Calculated properties

We ran ωB97X-D3(BJ) on gaseous GaH3(PMe3) (name: trihydrido(trimethylphosphine)gallium) and found that its Ga(center)–H(ligand) distance is 1.585 Å, its Ga-P internuclear distance is 2.415 Å, its H–Ga–H valence angle is 117 deg and its θ_H-Ga-P is 100 deg. When gaseous GaHCl2⁺ (doublet, cation of: dichlorohydridogallium) is calculated with ωB97X-D3(BJ), the Ga-H internuclear distance is 1.516 Å, the Ga(center)–Cl(ligand) distance is 2.175 Å, the Cl–Ga–Cl valence angle is 76 deg and the θ_Cl-Ga-H is 142 deg. When gaseous GaH2F (name: fluorodihydridogallium) is calculated with ωB97X-D3(BJ), the Ga(center)–H(ligand) distance is 1.552 Å, the Ga-F internuclear distance is 1.763 Å, the θ_F-Ga-H is 114 deg and the H–Ga–H valence angle is 132 deg. We ran PBE0-D3(BJ) on gaseous GaH2Br and found that its Ga-H bond distance, center to ligand is 1.541 Å, its Ga-Br bond distance, center to ligand is 2.284 Å, its IAO atomic charge at the Ga center is 0.57 e and its net Bader charge on the Ga center is 1.25 e. When gaseous GaH2(OEt) (name: ethoxodihydridogallium) is calculated with ωB97X-D3(BJ), the Ga(center)–H(ligand) distance is 1.562 Å, the Ga-O internuclear distance is 1.783 Å, the H–Ga–H valence angle is 129 deg, the narrowest H–Ga–O angle is 115 deg and the largest H–Ga–O bond angle is 116 deg. When gaseous [GaHMe2]2 is calculated with PBE0-D3(BJ), the Ga-H bond distance, center to ligand is 1.754 Å, the Ga-C bond distance, center to ligand is 1.955 Å, the IAO atomic charge at the Ga center is 0.70 e, the net Bader charge on the Ga center is 1.27 e and the spacing between the two central atoms is 2.597 Å. We ran ωB97X-D3(BJ) on gaseous GaHMe (name: hydrido(methyl)gallium) and found that its Ga(center)–H(ligand) distance is 1.598 Å, its Ga-C internuclear distance is 1.987 Å and its θ_C-Ga-H is 119 deg. We ran ωB97X-D3(BJ) on gaseous GaH2(SMe)⁻ (doublet, anion of: dihydrido(methanethiolato)gallium) and found that its Ga(center)–H(ligand) distance is 1.612 Å, its Ga-S internuclear distance is 2.319 Å, its H–Ga–H valence angle is 115 deg and its θ_H-Ga-S is 107 deg. When gaseous GaH2(NiPr2) (name: (diisopropylamido)dihydridogallium) is calculated with ωB97X-D3(BJ), the Ga(center)–H(ligand) distance is 1.562 Å, the Ga-N internuclear distance is 1.819 Å, the H–Ga–H valence angle is 124 deg, the narrowest H–Ga–N angle is 115 deg and the largest H–Ga–N bond angle is 120 deg. We ran PBE0-D3(BJ) on gaseous GaH2(SMe) and found that its Ga-H bond distance, center to ligand is 1.544 Å, its Ga-S bond distance, center to ligand is 2.175 Å, its IAO atomic charge at the Ga center is 0.46 e and its net Bader charge on the Ga center is 1.18 e. We ran ωB97X-D3(BJ) on gaseous GaH2(NMe3)⁻ (singlet, anion of: dihydrido(trimethylamine)gallium) and found that its Ga(center)–H(ligand) distance is 1.722 Å, its Ga-N internuclear distance is 2.481 Å, its H–Ga–H valence angle is 96 deg and its θ_H-Ga-N is 84 deg.